We ran r²SCAN with half a core hole on an O atom (neighbours Ga at 1.90 Å (which has 4 O), Ga at 1.98 Å (5 O), In at 2.20 Å (5 O), In at 2.23 Å (5 O); 2.24 Å from the defect) at an O vacancy (charge +2; the missing O was bonded to 3 In; nearest metals In at 1.9 Å, In at 2.3 Å, In at 2.3 Å, Ga at 3.0 Å and Ga at 3.5 Å) in a-InGaZnO₄ (cooling rate 3 K/ps) (broadened by 1 eV, energy scale aligned to the experimental peak of ZnO) (remark: such values missed their lab check; a learned potential made the glass) and found that its oxygen K-edge XAS onset (0.25 Mb cross-section threshold) is 532.47 eV, its O K-edge XAS centroid (528–548 eV) is 538.89 eV, its oxygen K-edge absorption peak energy (1st of 2 peaks) is 535.2 eV and its absorption peak position E_peak at the O K edge (peak 2 of 2) is 538.1 eV.

When an O atom (neighbours Ga at 1.82 Å (which has 4 O), Ga at 1.92 Å (5 O), Ga at 1.94 Å (4 O); 2.7 Å from the defect) at an O vacancy (charge 0; the missing O was bonded to 2 Ga and 1 Zn; nearest metals Zn at 1.5 Å, Ga at 1.6 Å, Ga at 1.8 Å, Ga at 3.1 Å and Ga at 3.3 Å) in amorphous Ga-Zn oxide (Ga:Zn = 2:1) (1 eV broadening, energy scale calibrated to ZnO's measured peak) is calculated with r²SCAN with half a core hole (remark: such values missed their lab check; a learned potential made the glass), the oxygen K-edge XAS onset (0.25 Mb cross-section threshold) is 532.72 eV, the O K-edge XAS centroid (528–548 eV) is 539.27 eV, the oxygen K-edge absorption peak energy (1st of 2 peaks) is 535.6 eV and the absorption peak position E_peak at the O K edge (peak 2 of 2) is 540.1 eV.

We ran LAK with a full core hole on r²SCAN geometries on an O atom (neighbours Ga at 1.83 Å (which has 4 O), Ga at 1.83 Å (4 O), Zn at 1.90 Å (4 O)) in amorphous InGaZnO_x (In/Ga/Zn molar ratio 1/4/1) (quenched structure 1, no defects, broadening of 1 eV, energy axis shifted so the ZnO peak matches experiment) (remark: such values missed their lab check; a learned potential made the glass) and found that its oxygen K-edge XAS onset (0.25 Mb cross-section threshold) is 533.23 eV, its O K-edge XAS centroid (528–548 eV) is 538.67 eV, its oxygen K-edge absorption peak energy (1st of 3 peaks) is 535.3 eV, its absorption peak position E_peak at the O K edge (peak 2 of 3) is 537.7 eV and its hν at O K-edge XAS peak 3 of 3 is 545.6 eV.

We ran r²SCAN with a full core hole on an O atom (neighbours Zn at 2.05 Å (which has 5 O), Zn at 2.08 Å (4 O), Zn at 2.09 Å (4 O), Zn at 2.11 Å (5 O), Zn at 2.36 Å (6 O)) in amorphous In-Zn-O with In:Zn = 1:2 (quenched structure 3, no defects, broadening of 1 eV, energy axis shifted so the ZnO peak matches experiment) (remark: such values missed their lab check; a learned potential made the glass) and found that its oxygen K-edge XAS onset (0.25 Mb cross-section threshold) is 531.78 eV, its O K-edge XAS centroid (528–548 eV) is 538.23 eV, its oxygen K-edge absorption peak energy (1st of 3 peaks) is 533.9 eV, its absorption peak position E_peak at the O K edge (peak 2 of 3) is 540.0 eV and its hν at O K-edge XAS peak 3 of 3 is 546.6 eV.

We ran r²SCAN with half a core hole on the mean spectrum of 64 random O atoms in amorphous In-Ga-Zn oxide (In:Ga:Zn = 3:1:1) (defect-free, 1 eV broadening, energy scale calibrated to ZnO's measured peak) (remark: such values missed their lab check; a learned potential made the glass) and found that its oxygen K-edge XAS onset (0.25 Mb cross-section threshold) is 531.61 eV, its O K-edge XAS centroid (528–548 eV) is 538.61 eV, its oxygen K-edge absorption peak energy (1st of 2 peaks) is 534.0 eV and its absorption peak position E_peak at the O K edge (peak 2 of 2) is 538.1 eV.

When an O atom (neighbours Ga at 1.80 Å (which has 4 O), Ga at 1.84 Å (4 O), Zn at 1.96 Å (4 O)) in amorphous Ga-Zn-O with Ga:Zn = 1:1 (quenched structure 5, no defects, broadening of 1 eV, energy axis shifted so the ZnO peak matches experiment) is calculated with r²SCAN with a full core hole (remark: such values missed their lab check; a learned potential made the glass), the oxygen K-edge XAS onset (0.25 Mb cross-section threshold) is 532.62 eV, the O K-edge XAS centroid (528–548 eV) is 539.02 eV, the oxygen K-edge absorption peak energy (1st of 2 peaks) is 536.3 eV and the absorption peak position E_peak at the O K edge (peak 2 of 2) is 540.2 eV.

We ran r²SCAN with a full core hole on an O atom (neighbours Ga at 1.87 Å (which has 4 O), Zn at 2.02 Å (5 O), Zn at 2.04 Å (4 O)) in amorphous In-Ga-Zn oxide (In:Ga:Zn = 1:3:2) (defect-free, quenched sample 7, 1 eV broadening, energy scale calibrated to ZnO's measured peak) (remark: such values missed their lab check; a learned potential made the glass) and found that its oxygen K-edge XAS onset (0.25 Mb cross-section threshold) is 531.98 eV, its O K-edge XAS centroid (528–548 eV) is 538.69 eV, its oxygen K-edge absorption peak energy (1st of 6 peaks) is 534.0 eV, its absorption peak position E_peak at the O K edge (peak 2 of 6) is 537.2 eV, its hν at O K-edge XAS peak 3 of 6 is 539.3 eV and its E_peak (O K-edge XAS, peak 4 of 6) is 541.5 eV.

We ran LAK with a full core hole on r²SCAN geometries on an O atom (of a hydroxyl; neighbours Ga at 1.96 Å (which has 5 O), In at 2.23 Å (6 O); H at 0.971 Å; 0.97 Å from the defect) at interstitial H (charge +1; as a hydroxyl; nearest metals Ga at 2.5 Å, Ga at 2.7 Å, Ga at 2.7 Å, In at 2.7 Å and Ga at 3.3 Å) in amorphous In-Ga-O with In:Ga = 1:2 (broadened by 1 eV, energy scale aligned to the experimental peak of ZnO) (remark: such values missed their lab check; a learned potential made the glass) and found that its oxygen K-edge XAS onset (0.25 Mb cross-section threshold) is 533.64 eV, its O K-edge XAS centroid (528–548 eV) is 539.36 eV, its oxygen K-edge absorption peak energy (1st of 3 peaks) is 535.4 eV, its absorption peak position E_peak at the O K edge (peak 2 of 3) is 539.0 eV and its hν at O K-edge XAS peak 3 of 3 is 543.0 eV.